Computed values

Task: estimate the HSE06 result for S on O's site next to a vacancy of O in alpha-quartz SiO2 [P3221] (charge -1, spin 1/2, about C1 symmetry, nucleus: Si with 3 O at 1.62 to 1.63 Å and 1 S at 2.07 Å, 3.59 Å from the atom with the most spin) (remark: a lower, rearranged state exists).
Answer: spin-up minus spin-down electron count in the atom's Voronoi cell 0.009 electrons, s-projected spin magnetization within the atom's PAW sphere 0.002 electrons, Np↑ − Np↓ in the atom's PAW sphere 0.003 electrons and d-projected spin magnetization within the atom's PAW sphere 0.001 electrons

Q: What does HSE06 give for the F_O–C_O center in monoclinic ZrO2 [P2_1/c, No. 14] (charge 0, spin 1/2, on the O site with 4 Zr at a mean 2.21 Å and the O site with 3 Zr at a mean 2.09 Å, about C1 symmetry, nucleus: Zr with 5 O at 2.03 to 2.30 Å, 1 C at 2.20 Å and 1 F at 2.35 Å, 2.2 Å from the atom with the most spin) (remark: this charge is never the stable one)?
A: The spin-up minus spin-down electron count in the atom's Voronoi cell is 0.033 electrons, the s-projected spin magnetization within the atom's PAW sphere is 0.005 electrons, the Np↑ − Np↓ in the atom's PAW sphere is 0.003 electrons, the d-projected spin magnetization within the atom's PAW sphere is 0.018 electrons and the f-projected spin magnetization within the atom's PAW sphere is 0.001 electrons.

Q: What does PBEsol on HSE06 geometries give for the Nb_Hf–Ba_Hf center in monoclinic HfO2 (charge 0, spin 1/2, about C1 symmetry, nucleus: Hf with 7 O at 1.97 to 2.46 Å, 2.26 Å from the atom with the most spin) (remark: this charge is never the stable one)?
A: The spin-up minus spin-down electron count in the atom's Voronoi cell is -0.009 electrons.

Task: estimate the HSE06 result for F on C's site next to P on C's site in 4H-SiC [P63mc] (4H polytype, charge +1, spin 1/2, on the quasi-cubic site of C and the quasi-cubic site of C, about C1 symmetry, nucleus: F with 1 Si at 1.63 Å, part of the defect, 2.23 Å from the atom with the most spin).
Answer: spin-up minus spin-down electron count in the atom's Voronoi cell 0.063 electrons, s-projected spin magnetization within the atom's PAW sphere 0.005 electrons and Np↑ − Np↓ in the atom's PAW sphere 0.019 electrons